We ran r2SCAN+rVV10 on the band of the symmetric Ge-H stretch of GeH2 bonded to Ge and Si (one mode per cell) at the reacting site after the step Ge2H6(g) → Ge2H5* + H* (at the two atoms of one dimer (bare Si and bare Si)) on Si(001)-(2×1):H surface (termination intact outside the sites involved) (supercell cross-section 2.4 nm²) (remark: the product may have lower forms) and found that its average length of the bonds undergoing the stretching vibration is 1.537 Å and its bond-parallel Cartesian force constant k_∥ between the two bonded atoms is 15.2 eV/Å².

When the band of the O-H stretch of hydrogen-bonded OH bonded to Si (one mode per cell) at the reacting site after the step Zr-O-H* + HfCl4 → Zr-O-HfCl3* + HCl (earlier: ZrCl4 binds at O-H and loses Cl as HCl, then H2O replaces the grafted group's Cl with OH, releasing HCl (three times)) on (101) surface of α-cristobalite SiO₂ with 4.9 Q³ silanols/nm² (supercell cross-section 1.6 nm²) is calculated with rev-vdW-DF2 (remark: the product may have lower forms), the average length of the bonds undergoing the stretching vibration is 0.985 Å.

We ran r2SCAN+rVV10 on the band of the antisymmetric Ti-N stretch of N bonded to two C, Ru and Ti (mixed with the skeletal bend at N bonded to two C, Ru and Ti; one mode per cell) at the reacting site after the step Ti(NMe2)4 → Ti(NMe2)3* + NMe2* on clean Ru(0001) (supercell cross-section 1.0 nm²) (remark: the product may have lower forms) and found that its average length of the bonds undergoing the stretching vibration is 2.036 Å, its bond-parallel Cartesian force constant k_∥ between the two bonded atoms is 9.7 eV/Å² and its relative weight of the specified vibration in the band is 40 %.

We ran rev-vdW-DF2 on the band of the antisymmetric Si-C stretch of CH3 bonded to Si (mixed with the rock of CH3 bonded to Si; 2 modes per cell) at the reacting site before the step SiMe3* → SiMe2* + Me* (earlier: SiMe3(NMe2) dissociates at its bond to NMe2) on clean Ir(111) (supercell cross-section 1.0 nm²) and found that its average length of the bonds undergoing the stretching vibration is 1.898 Å.

We ran r2SCAN+rVV10 on the band of the W-F stretch of F bonded to W (the lower in wavenumber of 2 such; one mode per cell) at the reacting site after the step O-H* + O-WF5* → (O)2WF4* + HF (earlier: WF6 binds at O-H and loses F as HF) on a-InGaZnO₄ terminated by OH at an areal density of 6.9 nm⁻² (supercell cross-section 1.2 nm²) (remark: one small patch, and a learned potential made the glass; the product may have lower forms) and found that its average length of the bonds undergoing the stretching vibration is 1.907 Å, its bond-parallel Cartesian force constant k_∥ between the two bonded atoms is 17.6 eV/Å² and its relative weight of the specified vibration in the band is 79 %.

When the band of the O-H stretch of hydrogen-bonded OH bonded to two Al and Ti (the higher in wavenumber of 2 such; one mode per cell) at the reacting site after the step O-SiMe3* + TiCl4 → O-TiCl3* + SiMe3Cl (earlier: SiMe3(NMe2) binds at O-H and loses NMe2 as HNMe2) on hydroxylated α-Al₂O₃(0001) slab bearing 15.3 bridging OH per square nanometer of surface (supercell cross-section 1.4 nm²) is calculated with GGA-PBEsol (remark: the product may have lower forms), the average length of the bonds undergoing the stretching vibration is 0.996 Å.

When the band of the antisymmetric Hf-O stretch of OH bonded to two Hf (one mode per cell) at the reacting site after the step O-H* + HfI4 → O-HfI3* + HI on hydroxylated (1̄11) surface of monoclinic HfO₂ with 2.3 terminal OH/nm² and 2.3 bridging OH/nm² (supercell cross-section 1.3 nm²) is calculated with GGA-PBEsol (remark: the product may have lower forms), the average length of the bonds undergoing the stretching vibration is 2.095 Å.

When the band of the free N-H stretch of hydrogen-bonded NH2 bonded to Hf and Si (the higher in wavenumber of 2 such; one mode per cell) at the reacting site before the step N-H* + N-Hf(NH2)3* → (N)2Hf(NH2)2* + NH3 (earlier: HfCl4 binds at N-H and loses Cl as HCl, then NH3 replaces the grafted group's Cl with NH2, releasing HCl (three times)) on β-Si₃N₄(0001) with surface densities of 6.0 nm⁻² for NH₂ and 6.0 nm⁻² for NH (supercell cross-section 1.5 nm²) is calculated with GGA-PBEsol, the average length of the bonds undergoing the stretching vibration is 1.021 Å.

We ran GGA-PBEsol on the band of the C-O stretch of O bonded to C and two Mo (the 3rd highest in wavenumber of 3 such; one mode per cell) at the reacting site after the step Ru(dmbd)(CO)3 → Ru(dmbd)(CO)2* + CO* (dmbd = 2,3-dimethylbutadiene) on bare Mo(110) (1.1 nm² cell) (remark: the product may have lower forms) and found that its average length of the bonds undergoing the stretching vibration is 1.348 Å.

We ran GGA-PBEsol on the band of the antisymmetric C-H stretch of CH3 bonded to N (the lower in wavenumber of 2 such; one mode per cell) at the reacting site after the step SiMe3(NMe2) → SiMe3* + NMe2* on hexagonal-phase La₂O₃(0001), bare (supercell cross-section 1.2 nm²) (remark: the product may have lower forms) and found that its average length of the bonds undergoing the stretching vibration is 1.114 Å.

When the band of the Mo-O stretch of O bonded to Mo and W (one mode per cell) at the reacting site after the step MoOCl4 → MoOCl3* + Cl* on bare W(110) (1.1 nm² cell) is calculated with r2SCAN+rVV10 (remark: the product may have lower forms), the average length of the bonds undergoing the stretching vibration is 1.969 Å and the bond-parallel Cartesian force constant k_∥ between the two bonded atoms is 9.3 eV/Å².

When the band of the symmetric N-H stretch of NH2 bonded to Hf (2 modes per cell) at the reacting site after the step N-H* + N-Hf(NH2)3* → (N)2Hf(NH2)2* + NH3 (earlier: HfCl4 binds at N-H and loses Cl as HCl, then NH3 replaces the grafted group's Cl with NH2, releasing HCl (three times)) on AlN(10-10), with one NH2 on each top Al and one H on each top N (0.9 nm² cell) is calculated with r2SCAN+rVV10 (remark: the product may have lower forms), the average length of the bonds undergoing the stretching vibration is 1.014 Å and the bond-parallel Cartesian force constant k_∥ between the two bonded atoms is 41.2 eV/Å².